| formula | functional | calculated lowest direct bandgap [eV] |
|---|---|---|
| orthorhombic SrH2 | LDA | 3.57 |